Relaxed structures from a DFT study of the reaction O-B(OiPr)2* + H2O → O-B(OH)(OiPr)* + iPrOH (co-reactant's ligand exchange; following O-H* + B(OiPr)3 → O-B(OiPr)2* + iPrOH; the grafted B is bonded to one O of the surface) on α-cristobalite SiO2(101) with 4.9 single silanols per nm²

They can include metastable forms, forms that only their symmetry keeps from distorting, and reference structures, such as a clean host or a free molecule. Many lattices were held, and may come from another functional. Learned potentials proposed many of the starting structures, and made any amorphous part.

A slab (1 B, 6 C, 29 H, 66 O and 32 Si atoms), relaxed in r2SCAN+rVV10 with the first 40 atoms held:
134
Lattice="12.8567 0 0 -2.0524 12.6918 0 0 0 25" pbc="T T F"
H 7.08 2.814 6
H 3.353 5.987 6
H -0.375 9.16 6
H 8.755 12.333 6
H 1.73 0.184 6.474
H 10.859 3.357 6.474
H 7.132 6.53 6.474
H 3.405 9.703 6.474
O 5.86 1.102 7.332
O 2.133 4.275 7.332
O 11.262 7.448 7.332
O 7.535 10.621 7.332
Si 6.589 2.542 7.355
Si 2.862 5.715 7.355
Si -0.866 8.888 7.355
Si 8.264 12.061 7.355
Si 2.254 0.294 7.843
O 9.266 0.518 7.774
Si 11.383 3.467 7.843
O 5.539 3.691 7.774
Si 7.656 6.64 7.843
O 1.812 6.864 7.774
Si 3.929 9.813 7.843
O 10.942 10.037 7.774
O 0 2.816 7.898
O 9.129 5.989 7.898
O 5.402 9.162 7.898
O 1.675 12.335 7.898
Si 5.232 0.017 8.345
O 2.383 1.84 8.29
Si 1.505 3.19 8.345
O 11.512 5.013 8.29
Si 10.634 6.363 8.345
O 7.785 8.186 8.29
Si 6.907 9.536 8.345
O 4.058 11.358 8.29
O 7.806 2.577 8.414
O 4.078 5.75 8.414
O 0.351 8.923 8.414
O 9.48 12.096 8.414
Si 9.108 1.72 8.855
O 10.409 2.677 8.865
Si 5.378 4.892 8.857
O 6.681 5.848 8.866
Si 1.651 8.065 8.85
O 2.954 9.022 8.867
Si 10.777 11.238 8.851
O -0.773 12.189 8.868
O 5.232 0.638 9.838
O 1.524 3.85 9.812
O 10.665 7.007 9.823
O 6.937 10.179 9.822
O 1.459 7.479 10.345
O 10.543 10.664 10.343
O 8.938 1.155 10.36
O 5.186 4.332 10.363
O 0.113 2.155 11.233
O 9.191 5.344 11.222
O 5.454 8.526 11.223
Si 4.592 0.428 11.305
Si 0.862 3.593 11.254
Si 9.981 6.759 11.256
Si 6.254 9.937 11.257
O 1.723 11.719 11.32
O 3.6 1.656 11.644
O -0.183 4.783 11.586
O 8.961 7.965 11.584
O 5.247 11.152 11.583
Si 9.411 1.375 11.897
Si 5.656 4.549 11.901
Si 1.92 7.698 11.88
Si 11.037 10.855 11.872
O -0.354 10.208 12.054
O 10.888 0.784 12.162
O 7.128 3.939 12.15
O 3.395 7.104 12.15
O 2.029 9.268 12.248
O 9.509 2.943 12.278
O 5.779 6.119 12.272
O -1.673 12.415 12.264
O 5.776 0.429 12.407
Si 12.446 1.128 12.384
O 2.029 3.66 12.365
Si 8.675 4.319 12.375
O 11.133 6.771 12.395
Si 4.942 7.494 12.37
O 7.407 9.942 12.392
Si 1.168 10.628 12.381
Si -0.4 5.904 12.737
Si 8.726 9.075 12.743
O 8.358 0.587 12.834
Si 3.33 2.786 12.781
O 0.869 6.908 12.827
O 9.996 10.074 12.838
Si 5.05 12.26 12.754
O 4.609 3.781 12.865
O -0.139 1.82 13.835
O 8.906 5.032 13.827
O 5.163 8.206 13.826
O 1.283 11.227 13.865
H 0.79 1.819 14.126
O 2.908 2.126 14.193
H 9.811 4.981 14.169
O -0.729 5.181 14.16
H 6.074 8.185 14.158
O 8.377 8.33 14.15
H 4.954 10.568 14.219
O 4.83 11.524 14.184
H -0.374 4.293 14.294
H 8.697 7.425 14.259
H 3.434 1.377 14.574
H 2.482 8.933 14.657
B 1.96 11.496 15.024
H 6.411 1.619 15.097
H 0.063 9.249 15.185
O 4.256 0.129 15.291
H 0.612 7.658 15.727
C 2.172 9.14 15.688
H 5.122 2.601 15.819
C 0.725 8.734 15.886
O 2.329 10.56 15.926
C 5.825 1.784 16.004
C 5.095 0.522 16.414
H 3.074 7.356 16.475
H 4.136 8.772 16.491
C 3.109 8.436 16.642
H 3.758 12.404 16.575
H 6.507 2.093 16.8
H 0.406 8.97 16.905
H 3.479 1.491 17.457
C 4.222 0.708 17.637
H 2.82 8.642 17.676
H 1.653 12.471 17.885
H 4.832 1.005 18.494

A slab (1 B, 6 C, 31 H, 67 O and 32 Si atoms), relaxed in r2SCAN+rVV10 with the first 40 atoms held:
137
Lattice="12.8567 0 0 -2.0524 12.6918 0 0 0 25" pbc="T T F"
H 7.08 2.814 6
H 3.353 5.987 6
H -0.375 9.16 6
H 8.755 12.333 6
H 1.73 0.184 6.474
H 10.859 3.357 6.474
H 7.132 6.53 6.474
H 3.405 9.703 6.474
O 5.86 1.102 7.332
O 2.133 4.275 7.332
O 11.262 7.448 7.332
O 7.535 10.621 7.332
Si 6.589 2.542 7.355
Si 2.862 5.715 7.355
Si -0.866 8.888 7.355
Si 8.264 12.061 7.355
Si 2.254 0.294 7.843
O 9.266 0.518 7.774
Si 11.383 3.467 7.843
O 5.539 3.691 7.774
Si 7.656 6.64 7.843
O 1.812 6.864 7.774
Si 3.929 9.813 7.843
O 10.942 10.037 7.774
O 0 2.816 7.898
O 9.129 5.989 7.898
O 5.402 9.162 7.898
O 1.675 12.335 7.898
Si 5.232 0.017 8.345
O 2.383 1.84 8.29
Si 1.505 3.19 8.345
O 11.512 5.013 8.29
Si 10.634 6.363 8.345
O 7.785 8.186 8.29
Si 6.907 9.536 8.345
O 4.058 11.358 8.29
O 7.806 2.577 8.414
O 4.078 5.75 8.414
O 0.351 8.923 8.414
O 9.48 12.096 8.414
Si 10.777 11.239 8.848
Si 9.108 1.721 8.853
O 10.41 2.677 8.865
Si 5.379 4.89 8.851
O 6.679 5.85 8.866
Si 1.65 8.065 8.854
O 2.954 9.019 8.868
O -0.773 12.189 8.869
O 5.253 0.661 9.82
O 1.54 3.827 9.827
O 10.683 7.014 9.817
O 6.888 10.168 9.838
O 5.198 4.286 10.338
O 10.542 10.662 10.337
O 8.944 1.151 10.356
O 1.446 7.492 10.352
O 0.15 2.114 11.243
O 9.233 5.318 11.19
Si 4.618 0.401 11.277
Si 0.898 3.551 11.276
Si 10.011 6.737 11.25
O 5.497 8.52 11.327
Si 6.286 9.937 11.321
O 1.825 11.65 11.256
O 3.571 1.582 11.626
O -0.145 4.736 11.625
O 8.979 7.926 11.593
O 5.29 11.135 11.743
Si 9.451 1.366 11.882
Si 5.698 4.491 11.865
Si 1.941 7.67 11.884
Si 11.088 10.822 11.851
O -0.291 10.188 11.967
O 10.919 0.738 12.12
O 7.178 3.891 12.099
O 3.411 7.039 12.088
O 5.809 6.06 12.221
O 9.582 2.933 12.257
Si 8.718 4.293 12.342
O 2.064 9.225 12.305
Si 1.226 10.602 12.339
O -1.632 12.374 12.28
O 5.801 0.478 12.372
Si 12.471 1.08 12.379
O 2.058 3.587 12.404
O 11.167 6.745 12.382
Si 4.951 7.417 12.383
O 7.494 9.94 12.397
O 8.403 0.613 12.846
Si 3.378 2.721 12.767
O 4.665 3.702 12.826
Si -0.374 5.879 12.751
O 0.9 6.873 12.838
Si 8.79 9.045 12.752
O 10.084 10.015 12.832
Si 5.061 12.329 12.819
O -0.155 1.756 13.846
O 8.923 5.017 13.794
O 1.325 11.316 13.766
O 5.069 7.976 13.905
H 9.825 4.971 14.147
H 0.754 1.719 14.18
O 3.042 2.048 14.206
O -0.734 5.182 14.181
H 8.701 7.371 14.228
O 8.487 8.312 14.174
H 5.951 8.158 14.253
O 4.776 11.755 14.307
H -0.358 4.31 14.352
H 3.633 1.355 14.554
H -0.306 9.758 14.724
H 3.965 12.128 14.717
H 3.354 8.728 15.045
H 3.92 10.116 15.047
B 1.411 11.568 15.101
H 10.904 11.534 15.239
O 3.189 9.6 15.422
O 2.351 12.54 15.447
H 10.279 9.963 15.757
C -0.428 10.095 15.762
C 11.057 10.709 15.939
O 0.559 11.114 16.037
H 4.741 2.353 16.253
H 6.279 1.468 16.363
H -0.866 8.122 16.501
H 0.854 8.562 16.565
C -0.163 8.935 16.699
C 4.553 0.272 16.842
C 5.289 1.594 16.815
H 10.947 11.091 16.958
H 3.541 0.402 17.241
H 4.249 11.767 17.237
H 2.72 10.946 17.588
C 3.237 11.904 17.632
H -0.284 9.255 17.738
H 5.428 1.96 17.834
H 3.317 12.219 18.675

A slab (1 B, 6 C, 31 H, 67 O and 32 Si atoms), relaxed in r2SCAN+rVV10 with the first 40 atoms held:
137
Lattice="12.8567 0 0 -2.0524 12.6918 0 0 0 25" pbc="T T F"
H 7.08 2.814 6
H 3.353 5.987 6
H -0.375 9.16 6
H 8.755 12.333 6
H 1.73 0.184 6.474
H 10.859 3.357 6.474
H 7.132 6.53 6.474
H 3.405 9.703 6.474
O 5.86 1.102 7.332
O 2.133 4.275 7.332
O 11.262 7.448 7.332
O 7.535 10.621 7.332
Si 6.589 2.542 7.355
Si 2.862 5.715 7.355
Si -0.866 8.888 7.355
Si 8.264 12.061 7.355
Si 2.254 0.294 7.843
O 9.266 0.518 7.774
Si 11.383 3.467 7.843
O 5.539 3.691 7.774
Si 7.656 6.64 7.843
O 1.812 6.864 7.774
Si 3.929 9.813 7.843
O 10.942 10.037 7.774
O 0 2.816 7.898
O 9.129 5.989 7.898
O 5.402 9.162 7.898
O 1.675 12.335 7.898
Si 5.232 0.017 8.345
O 2.383 1.84 8.29
Si 1.505 3.19 8.345
O 11.512 5.013 8.29
Si 10.634 6.363 8.345
O 7.785 8.186 8.29
Si 6.907 9.536 8.345
O 4.058 11.358 8.29
O 7.806 2.577 8.414
O 4.078 5.75 8.414
O 0.351 8.923 8.414
O 9.48 12.096 8.414
Si 1.645 8.064 8.844
Si 10.776 11.238 8.848
Si 9.111 1.721 8.851
O 10.409 2.68 8.865
Si 5.38 4.893 8.857
O 6.681 5.851 8.865
O 2.952 9.017 8.871
O -0.771 12.186 8.869
O 5.245 0.611 9.847
O 1.549 3.841 9.817
O 10.687 7.018 9.815
O 6.902 10.171 9.837
O 1.401 7.46 10.322
O 10.527 10.659 10.334
O 8.962 1.146 10.353
O 5.212 4.333 10.366
O 0.212 2.086 11.227
O 9.246 5.321 11.191
Si 4.646 0.396 11.33
Si 0.921 3.542 11.267
Si 10.028 6.736 11.253
O 5.518 8.502 11.3
Si 6.306 9.92 11.317
O 1.819 11.663 11.393
O -0.156 4.696 11.618
O 9.002 7.924 11.61
O 3.634 1.607 11.663
O 5.298 11.109 11.747
Si 1.94 7.605 11.835
Si 11.099 10.803 11.839
Si 9.493 1.369 11.869
Si 5.714 4.525 11.898
O -0.289 10.135 11.907
O 3.419 6.975 11.957
O 10.964 0.75 12.103
O 7.193 3.917 12.119
O 9.601 2.936 12.244
Si 8.741 4.297 12.348
O 5.822 6.09 12.307
Si 4.916 7.424 12.349
O 2.092 9.161 12.259
O -1.592 12.351 12.271
O 5.847 0.44 12.41
Si 12.522 1.064 12.37
O 2.087 3.614 12.38
O 11.192 6.731 12.378
O 7.503 9.921 12.403
Si 1.212 10.519 12.356
Si -0.365 5.841 12.744
O 8.455 0.61 12.836
Si 3.396 2.751 12.796
O 0.928 6.816 12.821
Si 8.808 9.04 12.77
O 10.097 10.02 12.84
Si 5.133 12.31 12.829
O 4.684 3.734 12.857
O -0.098 1.746 13.831
O 8.966 5.007 13.801
O 4.849 8.091 13.838
O 1.229 11.007 13.892
H 9.873 4.967 14.141
H 0.814 1.715 14.165
O 3.036 2.103 14.226
O -0.728 5.147 14.174
O 8.517 8.32 14.195
H -0.346 4.278 14.345
H 8.727 7.38 14.261
H 5.68 8.291 14.285
O 4.982 11.819 14.362
H 3.314 9.412 14.469
H 4.326 11.138 14.635
H 3.711 1.501 14.651
H 5.587 0.294 14.999
O 3.068 10.063 15.146
B 1.77 10.562 15.078
H -0.755 10.771 15.232
O 4.759 0.547 15.444
H 2.113 0.345 15.802
H 5.535 3.057 15.817
H 6.964 2.026 16.039
O 1.056 10.58 16.22
C -0.339 10.961 16.229
C 6.014 2.34 16.487
C -0.46 12.436 16.549
H 0.54 0.041 16.562
C 5.12 1.137 16.719
H -0.905 9.025 16.991
H 4.162 1.459 17.14
C -1.033 10.079 17.244
H 4.64 12.429 17.174
H 10.754 10.301 17.267
H 6.238 2.844 17.431
H -0.027 12.646 17.532
C 5.747 0.082 17.607
H 3.028 11.916 17.713
H -0.618 10.249 18.241
H 5.958 0.493 18.597

A slab (1 B, 6 C, 31 H, 67 O and 32 Si atoms), relaxed in r2SCAN+rVV10 with the first 40 atoms held:
137
Lattice="12.8567 0 0 -2.0524 12.6918 0 0 0 25" pbc="T T F"
H 7.08 2.814 6
H 3.353 5.987 6
H -0.375 9.16 6
H 8.755 12.333 6
H 1.73 0.184 6.474
H 10.859 3.357 6.474
H 7.132 6.53 6.474
H 3.405 9.703 6.474
O 5.86 1.102 7.332
O 2.133 4.275 7.332
O 11.262 7.448 7.332
O 7.535 10.621 7.332
Si 6.589 2.542 7.355
Si 2.862 5.715 7.355
Si -0.866 8.888 7.355
Si 8.264 12.061 7.355
Si 2.254 0.294 7.843
O 9.266 0.518 7.774
Si 11.383 3.467 7.843
O 5.539 3.691 7.774
Si 7.656 6.64 7.843
O 1.812 6.864 7.774
Si 3.929 9.813 7.843
O 10.942 10.037 7.774
O 0 2.816 7.898
O 9.129 5.989 7.898
O 5.402 9.162 7.898
O 1.675 12.335 7.898
Si 5.232 0.017 8.345
O 2.383 1.84 8.29
Si 1.505 3.19 8.345
O 11.512 5.013 8.29
Si 10.634 6.363 8.345
O 7.785 8.186 8.29
Si 6.907 9.536 8.345
O 4.058 11.358 8.29
O 7.806 2.577 8.414
O 4.078 5.75 8.414
O 0.351 8.923 8.414
O 9.48 12.096 8.414
Si 1.644 8.063 8.848
Si 10.778 11.24 8.845
Si 9.11 1.722 8.853
O 10.41 2.678 8.865
Si 5.377 4.892 8.861
O 6.681 5.846 8.865
O 2.953 9.015 8.87
O -0.771 12.189 8.868
O 5.26 0.624 9.847
O 1.537 3.863 9.803
O 10.689 7.008 9.819
O 6.927 10.134 9.85
O 1.379 7.484 10.331
O 10.539 10.668 10.335
O 8.955 1.159 10.36
O 5.193 4.325 10.365
O 0.176 2.12 11.202
Si 0.901 3.569 11.246
O 9.234 5.32 11.199
Si 4.641 0.364 11.315
Si 10.028 6.73 11.255
O 5.519 8.477 11.338
Si 6.312 9.881 11.322
O 1.814 11.631 11.294
O -0.165 4.726 11.61
O 9.008 7.932 11.599
O 3.621 1.559 11.684
O 5.319 11.103 11.686
Si 1.931 7.627 11.842
Si 11.092 10.847 11.842
Si 9.466 1.376 11.884
Si 5.679 4.515 11.904
O 3.399 6.979 11.926
O -0.307 10.17 11.962
O 10.942 0.772 12.125
O 7.165 3.912 12.109
O 9.562 2.94 12.28
O 2.087 3.63 12.334
O 5.777 6.068 12.329
O 2.062 9.186 12.274
Si 1.209 10.554 12.339
O -1.605 12.4 12.253
O 5.812 0.346 12.437
Si 12.502 1.108 12.361
Si 8.705 4.306 12.354
O 11.18 6.736 12.391
Si 4.884 7.42 12.404
O 7.495 9.891 12.435
O 8.426 0.593 12.838
Si 3.36 2.734 12.778
Si -0.368 5.857 12.752
O 0.915 6.84 12.833
Si 8.837 9.047 12.756
O 10.078 10.075 12.834
Si 5.131 12.258 12.805
O 4.665 3.69 12.859
O -0.098 1.809 13.81
O 8.908 5.04 13.802
O 1.25 11.198 13.819
O 4.763 8.028 13.877
H 0.832 1.822 14.102
O 2.892 2.113 14.196
H 9.807 4.998 14.161
O -0.71 5.145 14.178
H 8.663 7.345 14.201
O 8.687 8.313 14.207
H -0.383 4.245 14.303
O 5.083 11.638 14.311
H 5.455 8.487 14.425
H 3.394 1.346 14.567
H 4.343 11.087 14.603
H 2.521 8.746 14.667
B 1.985 11.464 14.937
H 6.346 1.645 15.118
H 6.32 10.266 15.097
O 4.235 0.094 15.245
H 7.301 9.067 15.187
H 0.138 9.342 15.188
O 6.406 9.359 15.431
C 2.25 9.096 15.665
O 2.565 10.525 15.726
H 5.022 2.597 15.82
H 0.571 7.791 15.908
C 0.777 8.864 15.934
C 5.737 1.792 16.012
C 5.027 0.513 16.398
H 4.184 8.67 16.517
H 3.017 7.346 16.632
H 3.704 12.415 16.595
C 3.134 8.431 16.693
H 6.395 2.108 16.825
H 0.506 9.241 16.925
H 3.335 1.426 17.367
C 4.099 0.674 17.583
H 2.86 8.757 17.7
H 1.555 12.42 17.821
H 4.662 0.999 18.461

A slab (1 B, 6 C, 31 H, 67 O and 32 Si atoms), relaxed in r2SCAN+rVV10 with the first 40 atoms held:
137
Lattice="12.8567 0 0 -2.0524 12.6918 0 0 0 25" pbc="T T F"
H 7.08 2.814 6
H 3.353 5.987 6
H -0.375 9.16 6
H 8.755 12.333 6
H 1.73 0.184 6.474
H 10.859 3.357 6.474
H 7.132 6.53 6.474
H 3.405 9.703 6.474
O 5.86 1.102 7.332
O 2.133 4.275 7.332
O 11.262 7.448 7.332
O 7.535 10.621 7.332
Si 6.589 2.542 7.355
Si 2.862 5.715 7.355
Si -0.866 8.888 7.355
Si 8.264 12.061 7.355
Si 2.254 0.294 7.843
O 9.266 0.518 7.774
Si 11.383 3.467 7.843
O 5.539 3.691 7.774
Si 7.656 6.64 7.843
O 1.812 6.864 7.774
Si 3.929 9.813 7.843
O 10.942 10.037 7.774
O 0 2.816 7.898
O 9.129 5.989 7.898
O 5.402 9.162 7.898
O 1.675 12.335 7.898
Si 5.232 0.017 8.345
O 2.383 1.84 8.29
Si 1.505 3.19 8.345
O 11.512 5.013 8.29
Si 10.634 6.363 8.345
O 7.785 8.186 8.29
Si 6.907 9.536 8.345
O 4.058 11.358 8.29
O 7.806 2.577 8.414
O 4.078 5.75 8.414
O 0.351 8.923 8.414
O 9.48 12.096 8.414
Si 9.101 1.719 8.849
O 10.409 2.669 8.867
Si 5.381 4.895 8.85
O 6.681 5.851 8.865
Si 1.65 8.064 8.852
O 2.953 9.02 8.868
Si 10.777 11.241 8.859
O -0.77 12.188 8.867
O 5.245 0.623 9.843
O 1.553 3.805 9.836
O 10.674 7.006 9.823
O 6.951 10.18 9.819
O 8.84 1.156 10.337
O 1.455 7.472 10.345
O 5.204 4.331 10.353
O 10.559 10.712 10.373
O 0.115 2.11 11.234
O 9.243 5.303 11.214
O 5.455 8.515 11.191
Si 6.261 9.92 11.246
Si 4.611 0.402 11.309
Si 0.892 3.53 11.28
Si 10.013 6.728 11.262
O 1.732 11.697 11.324
O -0.14 4.737 11.593
O 8.98 7.921 11.604
O 5.25 11.129 11.576
O 3.631 1.637 11.652
Si 9.38 1.332 11.852
Si 5.69 4.558 11.881
Si 1.922 7.675 11.881
Si 11.023 10.879 11.918
O 10.849 0.685 11.956
O 7.158 3.938 12.132
O 3.407 7.096 12.135
O -0.361 10.247 12.109
O 9.523 2.889 12.266
O 5.81 6.128 12.254
Si 4.953 7.49 12.348
O 2.009 9.244 12.258
O 5.782 0.392 12.426
Si 12.348 1.123 12.372
O 2.035 3.561 12.427
Si 8.713 4.281 12.364
O 11.173 6.736 12.39
O 7.409 9.903 12.386
Si 1.178 10.621 12.399
O -1.726 12.422 12.402
Si -0.371 5.853 12.744
Si 8.728 9.041 12.748
O 8.363 0.552 12.837
Si 3.395 2.765 12.795
O 4.634 3.806 12.838
O 0.893 6.865 12.836
Si 5.059 12.222 12.76
O 9.99 10.047 12.851
O 12.381 1.93 13.77
O 8.947 4.988 13.819
O 5.174 8.212 13.8
O 1.345 11.225 13.88
H 6.084 8.18 14.136
H -0.474 4.165 14.199
H 9.852 4.939 14.161
O -0.697 5.108 14.156
O 8.368 8.302 14.157
H 4.974 10.507 14.196
O 4.853 11.465 14.181
O 3.189 2.099 14.255
H 8.684 7.396 14.267
H 3.769 1.35 14.549
H 0.022 1.559 14.552
H 2.454 8.821 14.622
B 2.055 11.419 15.037
H 0.056 9.278 15.134
H 6.61 1.445 15.237
H 1.858 1.549 15.275
O 4.39 0.035 15.352
O 1.07 1.183 15.733
H 0.501 7.653 15.67
C 2.15 9.035 15.652
H 1.243 0.24 15.809
C 0.679 8.719 15.837
O 2.396 10.441 15.904
H 5.34 2.456 15.959
C 6.01 1.609 16.135
H 2.919 7.189 16.432
H 4.085 8.522 16.449
C 5.228 0.365 16.499
C 3.036 8.262 16.603
H 3.857 12.216 16.646
H 0.369 8.966 16.856
H 6.686 1.874 16.952
H 3.623 1.357 17.542
H 2.765 8.484 17.639
C 4.342 0.55 17.713
H 1.743 12.323 17.935
H 4.947 0.809 18.586

A slab (1 B, 6 C, 31 H, 67 O and 32 Si atoms), relaxed in r2SCAN+rVV10 with the first 40 atoms held:
137
Lattice="12.8567 0 0 -2.0524 12.6918 0 0 0 25" pbc="T T F"
H 7.08 2.814 6
H 3.353 5.987 6
H -0.375 9.16 6
H 8.755 12.333 6
H 1.73 0.184 6.474
H 10.859 3.357 6.474
H 7.132 6.53 6.474
H 3.405 9.703 6.474
O 5.86 1.102 7.332
O 2.133 4.275 7.332
O 11.262 7.448 7.332
O 7.535 10.621 7.332
Si 6.589 2.542 7.355
Si 2.862 5.715 7.355
Si -0.866 8.888 7.355
Si 8.264 12.061 7.355
Si 2.254 0.294 7.843
O 9.266 0.518 7.774
Si 11.383 3.467 7.843
O 5.539 3.691 7.774
Si 7.656 6.64 7.843
O 1.812 6.864 7.774
Si 3.929 9.813 7.843
O 10.942 10.037 7.774
O 0 2.816 7.898
O 9.129 5.989 7.898
O 5.402 9.162 7.898
O 1.675 12.335 7.898
Si 5.232 0.017 8.345
O 2.383 1.84 8.29
Si 1.505 3.19 8.345
O 11.512 5.013 8.29
Si 10.634 6.363 8.345
O 7.785 8.186 8.29
Si 6.907 9.536 8.345
O 4.058 11.358 8.29
O 7.806 2.577 8.414
O 4.078 5.75 8.414
O 0.351 8.923 8.414
O 9.48 12.096 8.414
Si 9.1 1.719 8.849
Si 5.381 4.894 8.85
O 10.409 2.668 8.868
O 6.681 5.852 8.865
Si 1.651 8.064 8.852
O 2.953 9.02 8.868
Si 10.778 11.241 8.86
O -0.769 12.188 8.867
O 5.241 0.624 9.843
O 1.553 3.809 9.834
O 10.673 7.005 9.823
O 6.949 10.18 9.82
O 8.838 1.153 10.336
O 1.457 7.475 10.347
O 5.206 4.329 10.352
O 10.563 10.714 10.376
O 0.115 2.111 11.228
O 9.236 5.307 11.216
O 5.451 8.517 11.193
Si 6.259 9.922 11.246
Si 4.609 0.405 11.31
Si 0.887 3.533 11.275
Si 10.01 6.73 11.262
O 1.736 11.697 11.328
O -0.148 4.739 11.585
O 8.979 7.925 11.604
O 5.248 11.132 11.577
O 3.626 1.638 11.655
Si 9.38 1.331 11.849
Si 5.69 4.558 11.88
Si 1.92 7.675 11.885
Si 11.025 10.884 11.921
O 10.849 0.685 11.952
O 7.156 3.937 12.138
O 3.405 7.096 12.14
O -0.36 10.254 12.12
O 5.81 6.129 12.25
O 9.522 2.889 12.26
Si 4.952 7.49 12.349
O 2.006 9.242 12.269
O 5.783 0.4 12.424
Si 12.347 1.128 12.368
O 2.03 3.57 12.421
Si 8.712 4.28 12.365
O 11.169 6.735 12.392
O 7.406 9.905 12.387
Si 1.181 10.623 12.406
O -1.726 12.427 12.404
Si -0.375 5.849 12.741
Si 8.727 9.044 12.747
O 8.364 0.551 12.837
Si 3.388 2.772 12.792
O 4.629 3.81 12.835
O 0.89 6.86 12.834
Si 5.056 12.226 12.759
O 9.988 10.052 12.851
O 12.373 1.944 13.761
O 8.952 4.982 13.821
O 5.179 8.207 13.803
O 1.357 11.232 13.884
O -0.699 5.097 14.149
H 6.09 8.171 14.134
H -0.481 4.152 14.184
H 9.86 4.935 14.155
O 8.366 8.305 14.156
H 4.994 10.516 14.198
O 4.839 11.469 14.178
O 3.175 2.114 14.254
H 8.691 7.403 14.27
H 3.751 1.362 14.552
H 0.015 1.591 14.551
H 2.559 8.879 14.652
B 2.055 11.45 15.042
H 0.131 9.207 15.108
H 6.615 1.459 15.219
O 4.38 0.072 15.344
H 1.847 1.607 15.274
O 1.054 1.263 15.741
H 0.648 7.611 15.665
C 2.222 9.079 15.676
C 0.766 8.685 15.829
H 1.224 0.323 15.862
H 5.349 2.498 15.906
O 2.391 10.492 15.934
C 6.009 1.649 16.107
C 5.211 0.421 16.49
H 3.087 7.276 16.462
H 4.158 8.684 16.528
C 3.125 8.353 16.646
H 3.83 12.268 16.663
H 0.418 8.922 16.839
H 6.679 1.924 16.924
H 3.609 1.453 17.501
C 4.315 0.639 17.691
H 2.81 8.546 17.676
H 1.7 12.424 17.922
H 4.915 0.902 18.566

A slab (1 B, 6 C, 31 H, 67 O and 32 Si atoms), relaxed in r2SCAN+rVV10 with the first 40 atoms held:
137
Lattice="12.8567 0 0 -2.0524 12.6918 0 0 0 25" pbc="T T F"
H 7.08 2.814 6
H 3.353 5.987 6
H -0.375 9.16 6
H 8.755 12.333 6
H 1.73 0.184 6.474
H 10.859 3.357 6.474
H 7.132 6.53 6.474
H 3.405 9.703 6.474
O 5.86 1.102 7.332
O 2.133 4.275 7.332
O 11.262 7.448 7.332
O 7.535 10.621 7.332
Si 6.589 2.542 7.355
Si 2.862 5.715 7.355
Si -0.866 8.888 7.355
Si 8.264 12.061 7.355
Si 2.254 0.294 7.843
O 9.266 0.518 7.774
Si 11.383 3.467 7.843
O 5.539 3.691 7.774
Si 7.656 6.64 7.843
O 1.812 6.864 7.774
Si 3.929 9.813 7.843
O 10.942 10.037 7.774
O 0 2.816 7.898
O 9.129 5.989 7.898
O 5.402 9.162 7.898
O 1.675 12.335 7.898
Si 5.232 0.017 8.345
O 2.383 1.84 8.29
Si 1.505 3.19 8.345
O 11.512 5.013 8.29
Si 10.634 6.363 8.345
O 7.785 8.186 8.29
Si 6.907 9.536 8.345
O 4.058 11.358 8.29
O 7.806 2.577 8.414
O 4.078 5.75 8.414
O 0.351 8.923 8.414
O 9.48 12.096 8.414
Si 1.646 8.065 8.844
Si 10.78 11.24 8.848
Si 9.109 1.72 8.856
O 10.409 2.679 8.863
Si 5.377 4.889 8.854
O 6.677 5.851 8.868
O 2.957 9.012 8.872
O -0.771 12.191 8.867
O 5.26 0.653 9.829
O 1.551 3.865 9.803
O 10.669 7.015 9.822
O 6.903 10.125 9.851
O 5.191 4.298 10.349
O 1.392 7.476 10.326
O 10.568 10.669 10.342
O 8.959 1.155 10.361
O 0.181 2.131 11.196
Si 0.913 3.573 11.247
O 9.218 5.346 11.216
Si 4.667 0.401 11.308
Si 10.024 6.75 11.271
Si 6.328 9.954 11.35
O 1.886 11.644 11.305
O 5.52 8.549 11.463
O -0.148 4.738 11.601
O 3.607 1.57 11.663
O 9.015 7.95 11.653
O 5.347 11.18 11.695
Si 1.934 7.635 11.836
Si -1.717 10.862 11.845
Si 9.479 1.382 11.883
Si 5.691 4.478 11.879
O 3.405 6.972 11.945
O -0.248 10.21 11.967
O 10.956 0.771 12.114
O 7.176 3.885 12.091
O 9.597 2.955 12.247
O -1.579 12.419 12.249
O 2.09 3.631 12.347
O 5.794 6.045 12.273
O 2.099 9.186 12.259
O 5.853 0.473 12.398
Si 12.511 1.116 12.354
Si 8.711 4.298 12.35
O 11.192 6.739 12.391
Si 4.903 7.383 12.381
O 7.552 9.982 12.407
Si 1.274 10.576 12.353
Si -0.356 5.86 12.749
Si 3.364 2.726 12.779
O 0.927 6.849 12.834
Si 8.857 9.103 12.779
O 10.138 10.083 12.845
Si 5.117 12.324 12.835
O 8.447 0.631 12.864
O 4.667 3.693 12.854
O -0.095 1.824 13.802
O 8.883 5.001 13.815
O 1.351 11.191 13.832
O 4.92 7.929 13.927
H 0.829 1.816 14.109
O 2.922 2.102 14.201
H 9.777 4.977 14.183
O -0.676 5.142 14.176
H -0.382 4.227 14.275
H 8.596 7.487 14.306
O 8.644 8.449 14.255
O 4.817 11.711 14.285
H 3.428 1.344 14.592
H 4.5 7.368 14.588
H 2.411 8.917 14.652
H 5.461 11.101 14.73
H 5.857 9.124 14.899
B 1.95 11.459 15.033
H -0.011 9.261 15.114
O 4.206 0.09 15.334
H 6.338 1.611 15.301
H 7.216 9.661 15.313
O 6.271 9.822 15.438
H 0.488 7.652 15.652
C 2.078 9.107 15.678
C 0.619 8.723 15.828
H 4.997 2.564 15.973
O 2.256 10.512 15.951
C 5.702 1.752 16.177
C 4.969 0.471 16.514
H 2.922 7.285 16.459
C 2.977 8.363 16.644
H 4.012 8.702 16.551
H 3.636 12.361 16.7
H 0.273 8.954 16.84
H 6.334 2.05 17.017
H 3.278 1.391 17.481
C 4.022 0.615 17.686
H 2.657 8.54 17.674
H 1.452 12.365 17.882
H 4.574 0.899 18.586
